DFT results

When Pb₂TeSeO₆ (Pm, No. 6) is calculated with GGA-PBEsol, the lattice parameter along the a axis is 4.421 angstrom, the b lattice parameter is 5.673 angstrom, the c-axis length is 6.688 angstrom, the mass per unit volume is 7.352 g/cm^3, the average distance from each atom to its closest neighbor is 1.944 angstrom and the conventional unit-cell parameter β is 105.1 degrees.

When Si4C3Ge (Cm) is calculated with GGA-PBEsol, the density of states within about 0.2 eV of the Fermi energy is 0.209 states/eV per atom.